Simulation summary

At the DFT (PBE) level, Pt5Pd3Ge4Si4 (Cm, no. 8) shows a formation energy of -0.55 eV atom⁻¹.